First-principles data

third transition state in the aqueous cleavage of the Si-Si bond of SiH2(OH)-Si(OH)3 (a cluster model of silicon) by OH⁻, 3 further explicit waters, etchant at 1 mol/L, associative path; at this point: H transfer by B3LYP-D4/C-PCM → d(Si–Si) for the bond to the leaving group 3.855 Å, modulus of the imaginary frequency ω_i 792 cm⁻¹
an O vacancy in amorphous In-Ga-Zn oxide (In:Ga:Zn = 1:3:6), 154-atom sample no. 3 by DD-PBE0 + transition-state theory with r2SCAN prefactors (remark: a learned potential made the glass; not checked against measurements; the highest saddle's energy is only estimated) → base-10 logarithm of the defect diffusivity in cm²/s at 100 °C, Fermi energy at the conduction band edge, with trapping at charge 0 -35.7, base-10 logarithm of the defect diffusivity in cm²/s at 200 °C, Fermi energy at the conduction band edge, with trapping at charge 0 -28.1, base-10 logarithm of the defect diffusivity in cm²/s at 300 °C, Fermi energy at the conduction band edge, with trapping at charge 0 -23.1, base-10 logarithm of the defect diffusivity in cm²/s at 400 °C, Fermi energy at the conduction band edge, with trapping at charge 0 -19.5
C (space group Fd-3m), Al on C's site by DD-RSH-CAM (remark: this method missed its lab check) → highest thermodynamically stable charge state 1 e, lowest value of q among the stable charge states -1 e
antipolar orthorhombic (Pbca) HfO2 with Mg on 3.12% of the cation sites and compensating vacancies on 1.56% of the O sites, clamped to the polar phase's (111) plane at +1% biaxial strain, in its own lowest orientation, one quasi-random Hf31MgO63 cell by r2SCAN+rVV10 → average Bader charge of Mg 1.77 e, average Bader charge of Hf 2.73 e, average Bader charge of O -1.37 e